First-principles data

KAlTe2 (I4/mcm) by DFT-LDA → formation enthalpy -0.79 eV atom⁻¹